BaLaS₂ (barium lanthanum sulfide) in No. 166 | r2SCAN+rVV10 | wavelength (dip in reflectance) 480 nm | reflectance (dip in reflectance) 5 %
Mn2NiPd5 in I4/mmm | DFT (r2SCAN) | wavelength (dip in reflectance) 650 nm | reflectance (dip in reflectance) 53 %
Ti2WPt in P4/mmm | DFT (r2SCAN) | wavelength (dip in reflectance) 400 nm | reflectance (dip in reflectance) 45 %
ScZrCoCu intermetallic in No. 216 | DFT (r2SCAN) | wavelength (dip in reflectance) 430 nm | reflectance (dip in reflectance) 37 %
CaLaMgSn intermetallic in No. 216 | DFT (r2SCAN) | wavelength (dip in reflectance) 700 nm | reflectance (dip in reflectance) 47 %
Dy₅Ge₃C in No. 193 | DFT (r2SCAN) | wavelength (dip in reflectance) 660 nm | reflectance (dip in reflectance) 40 %
BaMg₆Ga₄ intermetallic in No. 187 | DFT (r2SCAN) | wavelength (dip in reflectance) 740 nm | reflectance (dip in reflectance) 59 %
BaAu₄Al₈Si (barium gold aluminum silicide) in No. 99 | DFT (r2SCAN) | wavelength (dip in reflectance) 570 nm | reflectance (dip in reflectance) 34 %
Ta3BC2 in I4/mmm | DFT (r2SCAN) | wavelength (dip in reflectance) 650 nm | reflectance (dip in reflectance) 34 %
Sc₄Ir₅Ga intermetallic in No. 123 | DFT (r2SCAN) | wavelength (dip in reflectance) 410 nm | reflectance (dip in reflectance) 32 %
BaAcPd₂P₂ (barium actinium palladium phosphide) in No. 164 | DFT (r2SCAN) | wavelength (dip in reflectance) 450 nm | reflectance (dip in reflectance) 23 %
Y₂PtAs₂ (yttrium platinum arsenide) in No. 186 | DFT (r2SCAN) | wavelength (dip in reflectance) 530 nm | reflectance (dip in reflectance) 37 %
LaScB₁₂ (lanthanum scandium boride) in No. 123 | DFT (r2SCAN) | wavelength (dip in reflectance) 660 nm | reflectance (dip in reflectance) 14 %
LaSc₂S₄ (lanthanum scandium sulfide) in No. 63 | DFT (r2SCAN) | wavelength (dip in reflectance) 720 nm | reflectance (dip in reflectance) 10 %
Ba3GeCl2 in Immm | r2SCAN+rVV10 | wavelength (dip in reflectance) 580 nm | reflectance (dip in reflectance) 23 %
V2MoSn in P4/mmm | DFT (r2SCAN) | wavelength (dip in reflectance) 460 nm | reflectance (dip in reflectance) 54 %